DFT results

According to r²SCAN, V9O21(PO4) (I-4) has a principal EFG component Vzz at the P site of 2.25 ×10²¹ V/m² and an EFG asymmetry (P) of 0.00.
At the r²SCAN with spin–orbit coupling level, triclinic C20H42S2 (P-1) shows a r2SCAN band gap with spin-orbit coupling of 4.70 eV.
At the r²SCAN+rVV10 shifted to the HSE06 gap level, monoclinic CsNa2TlI4 (cesium sodium thallium iodide) (P2/m) shows a direct absorption onset at α = 1 μm⁻¹ of 4.10 eV, a theoretical offset of the absorption onset above the band gap of 0.30 eV, a direct absorption onset at α = 10 μm⁻¹ of 4.39 eV, an optical absorption coefficient for vertical transitions at a wavelength of 589 nm of 0.00 per μm and a theoretical maximum power conversion efficiency of a 0.5 μm thick solar cell from direct absorption of 0.0 %.
According to r²SCAN, monoclinic Cr5Te2Se6 (C2/m) has a DOS at the Fermi level (SOC included) of 0.21 per eV per atom.